hexagonal NbW3S8 (P-6m2, No. 187) (+1% strain applied along the [0001] axis) was studied in r2SCAN, where its electronic density of states near the Fermi level (within about 0.4 eV) equals 0.182 states/eV per atom.
Within revTPSS, hexagonal TaNbTiN3 (P-6m2, No. 187) (under uniaxial strain of +2% in the [11-20] direction, other dimensions fixed) is found to have an electronic density of states near the Fermi level (within about 0.4 eV) of 0.366 states/eV per atom, an elastic strain energy of 6.749 meV atom⁻¹ and a uniaxial stress σ (positive in tension) of 11.14 GPa.
HfTi2Nb3C5N (Cm) (+4.5% shear strain between [001] and [010]) was studied in PBE, where its electronic density of states near the Fermi level (within about 0.4 eV) equals 0.300 states/eV per atom, its elastic strain energy equals 15.27 meV atom⁻¹ and its shear component of the stress tensor equals 9.944 GPa.
Within PBE, orthorhombic SrHfMo2P6 (Pma2, No. 28) is found to have an electronic density of states near the Fermi level (within about 0.4 eV) of 0.402 states/eV per atom.
hexagonal Cu3O2Se (P-6m2, No. 187) (at 5 GPa) was studied in r2SCAN+rVV10, where its electronic density of states near the Fermi level (within about 0.4 eV) equals 0.486 states/eV per atom.
Within LDA, cubic NiSe (Fm-3m, No. 225) is found to have an electronic density of states near the Fermi level (within about 0.4 eV) of 0.714 states/eV per atom, a G_VRH of 41.48 GPa, a VRH Young's modulus of 113.6 GPa, an elastic constant C11 of 198.8 GPa, an elastic constant C12 of 103.4 GPa and an elastic constant C13 of 130.8 GPa.
Within r2SCAN, cubic LaSi2 (P4_132, No. 213) is found to have an electronic density of states near the Fermi level (within about 0.4 eV) of 0.681 states/eV per atom.
orthorhombic ordered Ta0.75Nb0.25C (Fmmm, No. 69) was studied in AM05, where its electronic density of states near the Fermi level (within about 0.4 eV) equals 0.319 states/eV per atom.
Within PBE+D3(BJ), SnGeGaSb3Te8 (Pm) (-2.4% uniaxial strain along [010]) is found to have an electronic density of states near the Fermi level (within about 0.4 eV) of 0.392 states/eV per atom and a uniaxial stress σ (positive in tension) of -1.158 GPa.
Within LDA, rhombohedral Ti3Mo3Co7 (R3m, No. 160) (+1.5% biaxial strain parallel to (11-20), zero out-of-plane strain) is found to have an electronic density of states near the Fermi level (within about 0.4 eV) of 1.440 states/eV per atom.
Within optB86b-vdW, tetragonal LuMn4Al8 (I4/mmm, No. 139) (at 2 GPa) is found to have an electronic density of states near the Fermi level (within about 0.4 eV) of 0.646 states/eV per atom.
Within revPBE, orthorhombic WTa3O8 (Cmmm, No. 65) ((001)-plane biaxial strain: +2%) is found to have an electronic density of states near the Fermi level (within about 0.4 eV) of 0.421 states/eV per atom.